{"compound": "amorphous InGaZnO4 of low density (5.24 g/cm³)", "system": "O atom (bonded to 1 Ga and 3 Zn at 1.90 to 2.00 Å), defect-free, quenched sample 4", "method": "r²SCAN", "remark": "such values missed their lab check; a learned potential made the glass", "quadrupole coupling C_Q of ¹⁷O [MHz]": 1.61, "field-gradient asymmetry η": 0.46}
{"compound": "amorphous In-Ga-Zn oxide (In:Ga:Zn = 1:1:4)", "system": "O atom (bonded to 1 In, 1 Ga and 2 Zn; 3.90 Å from the defect) at an O vacancy holding two H (charge 0; as two H on metals; the missing O was bonded to 2 Ga and 1 Zn; nearest metals Zn at 1.9 Å, Ga at 1.9 Å, Ga at 2.1 Å, Ga at 3.0 Å and Ga at 3.1 Å)", "method": "LAK on r2SCAN geometries", "remark": "such values missed their lab check; a learned potential made the glass; includes a lasting rearrangement of the glass", "quadrupole coupling C_Q of ¹⁷O [MHz]": -1.42}
{"compound": "indium zinc oxide (amorphous, 1 In per 1 Zn)", "system": "O atom (bonded to 2 In and 2 Zn; 3.02 Å from the defect) at an O vacancy holding one H (charge -1; as H on metal; the missing O was bonded to 3 In and 1 Zn; nearest metals In at 1.7 Å, In at 2.3 Å, In at 2.5 Å, In at 2.5 Å and Zn at 3.5 Å)", "method": "LAK on r2SCAN geometries", "remark": "such values missed their lab check; a learned potential made the glass; it may ionize in a larger cell; metals trap two of the electrons, and in HSE06 such forms are almost never as stable as charge +1", "quadrupole coupling C_Q of ¹⁷O [MHz]": 5.97}
{"compound": "amorphous In-Ga-Zn-O (In:Ga:Zn = 10:1:1)", "system": "O atom (bonded to 4 In; 2.82 Å from the defect) at an O vacancy holding one H (charge +1; as H on metal; the missing O was bonded to 2 In and 1 Ga; nearest metals Ga at 2.0 Å, In at 2.4 Å, In at 2.7 Å, In at 3.1 Å and In at 3.3 Å)", "method": "r²SCAN", "remark": "such values missed their lab check; a learned potential made the glass", "quadrupole coupling C_Q of ¹⁷O [MHz]": -2.74, "field-gradient asymmetry η": 0.18}
{"compound": "amorphous In-Ga-Zn-O (In:Ga:Zn = 1:3:2)", "system": "O atom (bonded to 2 Ga and 1 Zn; to 2 Ga and 2 Zn without the defect; 3.20 Å from the defect) at an O vacancy holding one H (charge -1; as H on metal; the missing O was bonded to 1 Ga and 3 Zn; nearest metals Ga at 1.6 Å, Zn at 1.6 Å, Ga at 2.0 Å, Ga at 3.2 Å and Ga at 3.3 Å)", "method": "r²SCAN", "remark": "such values missed their lab check; a learned potential made the glass; it may ionize in a larger cell; metals trap two of the electrons, and in HSE06 such forms are almost never as stable as charge +1", "quadrupole coupling C_Q of ¹⁷O [MHz]": -3.71, "field-gradient asymmetry η": 0.68}
{"compound": "amorphous In-Ga-Zn-O (In:Ga:Zn = 3:1:2)", "system": "O atom (bonded to 4 In; 3.27 Å from the defect) at an O vacancy (charge 0; the missing O was bonded to 3 In and 1 Zn; nearest metals Zn at 1.5 Å, In at 2.0 Å, In at 2.4 Å, In at 2.7 Å and In at 3.4 Å)", "method": "HSE06 on r2SCAN geometries", "remark": "such values missed their lab check; a learned potential made the glass; includes a lasting rearrangement of the glass", "quadrupole coupling C_Q of ¹⁷O [MHz]": -1.68}
{"compound": "amorphous In-Ga-Zn-O (In:Ga:Zn = 2:1:1)", "system": "O atom (of a hydroxyl; neighbours Zn at 2.05 Å (which has 5 O), Zn at 2.11 Å (5 O), In at 2.23 Å (5 O); H at 0.976 Å; 0.98 Å from the defect) at interstitial H (charge -1; as a hydroxyl; nearest metals Zn at 2.5 Å, Zn at 2.6 Å, Ga at 2.7 Å, In at 2.8 Å and Ga at 3.0 Å)", "method": "HSE06 on r2SCAN geometries", "remark": "such values missed their lab check; a learned potential made the glass; the structure isn't a minimum in HSE06; metals trap two of the electrons, and in HSE06 such forms are almost never as stable as charge +1; includes a lasting rearrangement of the glass", "quadrupole coupling C_Q of ¹⁷O [MHz]": -5.52, "field-gradient asymmetry η": 0.51}
{"compound": "am-Ga2O3", "system": "O atom (bonded to 3 Ga at 1.85 to 1.96 Å), defect-free, quenched sample 1", "method": "HSE06 on r2SCAN geometries", "remark": "such values missed their lab check; a learned potential made the glass", "quadrupole coupling C_Q of ¹⁷O [MHz]": 6.10}
{"compound": "indium gallium oxide (amorphous, 3 In per 1 Ga)", "system": "O atom (neighbours In at 2.04 Å (which has 4 O), In at 2.07 Å (5 O), In at 2.07 Å (5 O); 2.55 Å from the defect) at an O vacancy holding one H (charge +1; as H on metal; the missing O was bonded to 2 In and 1 Ga; nearest metals Ga at 1.8 Å, In at 2.6 Å, In at 2.6 Å, Ga at 2.9 Å and In at 3.6 Å)", "method": "r²SCAN", "remark": "such values missed their lab check; a learned potential made the glass", "quadrupole coupling C_Q of ¹⁷O [MHz]": 6.83, "field-gradient asymmetry η": 0.40}
{"compound": "amorphous Ga-Zn oxide (Ga:Zn = 5:1)", "system": "O atom (bonded to 3 Ga at 1.85 to 1.88 Å), defect-free, quenched sample 2", "method": "HSE06 on r2SCAN geometries", "remark": "such values missed their lab check; a learned potential made the glass", "quadrupole coupling C_Q of ¹⁷O [MHz]": 6.16}
{"compound": "amorphous Ga-Zn oxide (Ga:Zn = 1:1)", "system": "O atom (bonded to 2 Ga at 1.78 Å), defect-free, quenched sample 1", "method": "r²SCAN", "remark": "such values missed their lab check; a learned potential made the glass", "quadrupole coupling C_Q of ¹⁷O [MHz]": -4.97, "field-gradient asymmetry η": 0.89}
{"compound": "indium zinc oxide (amorphous, 1 In per 3 Zn)", "system": "O atom (bonded to 4 Zn at 1.94 to 2.15 Å), defect-free, quenched sample 2", "method": "r2SCAN with semicore states", "remark": "such values missed their lab check; a learned potential made the glass", "quadrupole coupling C_Q of ¹⁷O [MHz]": -1.79}